[HSE06 on r2SCAN geometries] amorphous In-Ga-Zn oxide (In:Ga:Zn = 3:1:1), O atom (bonded to 2 In and 1 Ga; 2.93 Å from the defect) at interstitial H (charge -1; as H on metal; nearest metals Zn at 1.6 Å, Ga at 1.8 Å, In at 3.1 Å, In at 3.3 Å and In at 3.3 Å) (remark: such values missed their lab check; a learned potential made the glass; usually not the lowest form at this charge): quadrupole coupling C_Q of ¹⁷O = 5.84 MHz
[optB88-vdW//rev-vdW-DF2] reaction Ru(cymene)(chd)* → Ru(cymene)* + chd* on Ru(0001) precovered with 10.1 H per nm², 1.59 nm² cell, chd: 1,3-cyclohexadiene, cymene: p-cymene (remark: the same calculation in rev-vdW-DF2 missed its lab check on clean surfaces' barriers; the layer rearranges into a higher form than its reference, and a lower one may exist; the search may have missed a lower arrangement of the layer; the path may rise further; only an estimate, as no saddle converged): activation barrier from the adsorbed reactant = 1.25 eV
[CCSD(T)//ωB97X-D3(BJ)] protolytic elimination of HCl from SnCl2 + CH3SH to form Sn(CH3S)Cl in the gas phase: reaction enthalpy at 298 K = 29.2 kJ/mol
[RPBE] O diffusion along the coincidence interface of Cu(001) with TiN(001), 13:9 supercell match, relative rotation 33.7°, with the strain (1.5% and 1.5%) applied to TiN (remark: the same calculation in r2SCAN missed its lab check; an idealized interface): energy of the substitutional O above the most stable state of O there = 0.01 eV, energy of the interstitial O above the most stable state of O there = 0.00 eV
[r2SCAN] amorphous In-Ga-O with In:Ga = 1:5, O atom (bonded to 3 Ga; 3.84 Å from the defect) at an O vacancy (charge +2; the missing O was bonded to 1 In and 2 Ga; nearest metals Ga at 2.4 Å, Ga at 2.6 Å, In at 2.6 Å, In at 3.0 Å and Ga at 3.1 Å) (remark: such values missed their lab check; a learned potential made the glass; includes a lasting rearrangement of the glass): quadrupole coupling C_Q of ¹⁷O = 4.05 MHz, field-gradient asymmetry η = 0.85
[DD-PBE0] interstitial Cl in amorphous In-Zn oxide (In:Zn = 1:3), mean over sites (remark: a learned potential made the glass; not checked against measurements; a lower hop is often missed; one hop doesn't show how mobile it is): lowest single-hop barrier (charge -1, Cl moves to another place) = 1.29 eV
[PBEsol on HSE06 geometries] alpha-Al2O3, Tc replacing Al, charge +2, spin 1, about C1 symmetry, nucleus: O with 3 Al at 1.91 to 2.07 Å and 1 Tc at 1.99 Å, 1.99 Å from the atom with the most spin: isotropic ¹⁷O hyperfine coupling a = -0.85 MHz, axial ¹⁷O hyperfine coupling b (A∥ = a + 2b) = -3.51 MHz, quadrupole coupling eQVzz/h of ¹⁷O = 2.96 MHz, net spin on the atom (in its Voronoi cell) = 0.048 electrons
[r2SCAN on HSE06 geometries] MgO, Re replacing Mg, charge +1, spin 1, about D4h symmetry, nucleus: O with 6 Mg at 2.07 to 2.12 Å, 4.69 Å from the atom with the most spin, mean of 16 alike: quadrupole coupling eQVzz/h of ¹⁷O = -0.09 MHz, net spin on the atom (in its Voronoi cell) = 0.001 electrons
[PBE0-D3(BJ) on r2SCAN+rVV10 geometries] organosilicate glass (SiCOH) with CH2 as a quarter of its bridges (modelled as Si32C16O48H32), reaction Si-O + H2S → Si-SH + H-O of one molecule with one Si-O bond, at one 1.62 Å bond picked as typical, with the attacked Si bonded to 3 O and 1 C, and the leaving O to 2 Si at an angle of 133° to the bond (remark: barely checked against measurements; the glass is a bond-switching model; probably about 0.2 eV too low, to judge by coupled cluster on molecules; the attacked bond doesn't fully break): transition-state energy (relative to the free gas and the empty glass) = 2.19 eV, activation barrier (from the molecule's lowest state beside the bond) = 2.81 eV
[HSE06] ordered Hf0.5Zr0.5O2 (Pc, monoclinic), complex of Ti replacing Hf and F replacing O, ordered alloy, lowest-energy configuration for each charge state (remark: not checked against measurements): lowest principal value of the elastic dipole (positive if it expands the crystal) (charge +1, Fermi level at the valence band top) = -10.1 eV, middle principal value of the elastic dipole (positive if it expands the crystal) (charge +1, Fermi level at the valence band top) = -4.8 eV, highest principal value of the elastic dipole (positive if it expands the crystal) (charge +1, Fermi level at the valence band top) = -0.3 eV
[r2SCAN with half a core hole] amorphous oxide with a metal composition of In:Ga:Zn = 5:1:3, O atom (neighbours Zn at 2.00 Å (which has 4 O), In at 2.18 Å (6 O), In at 2.22 Å (6 O), In at 2.25 Å (5 O)), pristine structure from quench run 5, 1 eV line broadening, absolute energy scale set by the measured peak of ZnO (remark: such values missed their lab check; a learned potential made the glass): onset of the O K-edge absorption (where the cross-section reaches 0.25 Mb) = 531.08 eV, centroid of the O K-edge absorption (over 528 to 548 eV) = 538.49 eV, peak energy of the O K-edge absorption (1st of 2 peaks) = 532.7 eV, peak energy of the O K-edge absorption (2nd of 2 peaks) = 538.5 eV
[optB88-vdW//rev-vdW-DF2] cleavage of RuH2(PF3)4* into RuH(PF3)4* + H* on a RuAl(100) slab terminated by Al and pre-covered by 4.3 C2H5 per nm², supercell area of 1.61 nm² (remark: the same calculation in rev-vdW-DF2 missed its lab check on clean surfaces' barriers; an adsorbed state may be short-lived; only a state on top of the layer, and a chemisorbed one may have been missed; the program warned about an electronic state): activation barrier from the adsorbed reactant = 1.21 eV
[a mean-field microkinetic model on r2SCAN+rVV10//rev-vdW-DF2 (worse than guessing on published processes)] thermal ALD of tungsten films on W(110) from WCl6, with CH3CH2OH as the second reactant, doses: 10 Pa for 2 s then 100 Pa for 10 s, with 5 s purges (remark: this model missed its lab check; no growth of W, with solid WCl4 favoured; that may be false, as this functional puts deposition too far uphill): net W growth per cycle (100 °C) = 0.00 atoms/nm²
[LAK on r2SCAN geometries] amorphous In-Ga-O with In:Ga = 1:1, O atom (bonded to 2 In and 1 Ga; 2.94 Å from the defect) at an O vacancy (charge 0; the missing O was bonded to 2 In and 1 Ga; nearest metals Ga at 1.6 Å, In at 2.0 Å, In at 2.3 Å, In at 3.6 Å and In at 3.7 Å) (remark: such values missed their lab check; a learned potential made the glass): quadrupole coupling C_Q of ¹⁷O = 5.56 MHz
[RPBE//rev-vdW-DF2] decomposition of surface-bound Al(CH2CHCH2)(CH3) to surface-bound Al(CH2CHCH2) and CH3 on aluminum-terminated Ni2Al3(10-11) (remark: this method puts whole depositions too far uphill): reaction energy (each species adsorbed separately) = -0.26 eV
[HSE06] rutile GeO2 (P42/mnm), Pd on Ge's site, charge -1, spin 1/2, about C2h symmetry, nucleus: O with 3 Ge at 1.84 to 1.90 Å, 4.4 Å from the atom with the most spin, mean of 2 alike: net p spin on the atom (in its PAW sphere) = 0.008 electrons
[r2SCAN on r2SCAN+rVV10 geometries] a-Si4O5N2, reaction Si-O + HBr → Si-Br + H-O of one molecule with one Si-O bond, representative scissile bond of 1.66 Å, attacked Si center bearing 3 O and 1 N, departing O 2-fold coordinated by Si with a bond angle of 93° (remark: not checked against measurements; a learned potential made the glass): energy of the molecule beside the bond before it reacts (relative to the free gas and the empty glass) = 1.76 eV
[PBEsol on HSE06 geometries] monoclinic HfO2 (P2_1/c, monoclinic), complex of Y replacing Hf and F replacing O, charge -1, spin 1/2, on the O site with 3 Hf at a mean 2.08 Å, about C1 symmetry, nucleus: Hf with 7 O at 2.07 to 2.25 Å, 3.19 Å from the atom with the most spin: net spin on the atom (in its Voronoi cell) = 0.144 electrons
[LAK on r2SCAN geometries] amorphous In-Zn-O with In:Zn = 1:2, H atom (of a hydroxyl; nearest O at 1.016 and 1.61 Å; its O has Zn at 1.88 Å (which has 4 O), In at 2.13 Å (5 O)) at interstitial H (charge +1; as a hydroxyl; nearest metals Zn at 2.3 Å, In at 2.7 Å, Zn at 2.8 Å, In at 2.9 Å and Zn at 3.0 Å) (remark: such values missed their lab check, which had only other elements; a learned potential made the glass; includes a lasting rearrangement of the glass): quadrupole coupling C_Q of ²H = 0.154 MHz, field-gradient asymmetry η = 0.08
[HSE06 on r2SCAN+rVV10 geometries] wurtzite AlN with Mg on 16.7% of the cation sites and Sn on 16.7% of the cation sites, stress-free, one quasi-random Al32Mg8Sn8N48 cell, lowest unconstrained path found for polarization reversal in 48 formula units: calculated band gap (at the transition state) = 2.7 eV
[optB88-vdW on rev-vdW-DF2 geometries] bare rutile TiO2(110), ordered monolayer of the sulfonic acid C10H5F17O3S (R-SO3H → RSO3* + H*, R = 1H,1H,2H,2H-perfluorodecyl, H* on a surface anion), 3.49 molecules/nm², 2 per cell (remark: this kind of calculation missed its lab check; sensitive to the slab's thickness; such changes were mostly too negative): change in work function on coating (the step in the vacuum level, with no band bending) = 1.12 eV
[PBEsol on HSE06 geometries] hafnon (HfSiO4), complex of N replacing O and B replacing Si, charge +3, spin 1/2, about C1 symmetry, nucleus: N with 1 O at 1.17 Å, part of the defect and with the most spin: isotropic ¹⁴N hyperfine coupling a = 10.9 MHz, axial ¹⁴N hyperfine coupling b (A∥ = a + 2b) = 38.6 MHz, quadrupole coupling eQVzz/h of ¹⁴N = 6.41 MHz, net spin on the atom (in its Voronoi cell) = 0.672 electrons
[HSE06] CuAu-I ordered In0.5Ga0.5As, complex of an As vacancy and Zn replacing Ga, ordered alloy, lowest-energy configuration for each charge state (remark: a charge isn't stable at this strain; not checked against measurements): transition level above the valence band top at a hydrostatic volume change of -1.5% (+2/0) = -0.040 eV, transition level above the valence band top at -2% biaxial strain in the (001) plane (+2/0) = -0.191 eV, transition level above the valence band top at -1% strain under uniaxial stress along [100] of the tetragonal cell in the most favourable orientation (+2/0) = -0.053 eV
[r2SCAN with semicore states] amorphous Ga-Zn-O with Ga:Zn = 2:1, O atom (bonded to 2 Ga and 1 Zn at 1.83 to 1.94 Å) (the higher in coupling of 2 such), no defects, quench #3 (remark: such values missed their lab check; a learned potential made the glass): quadrupole coupling C_Q of ¹⁷O = 6.08 MHz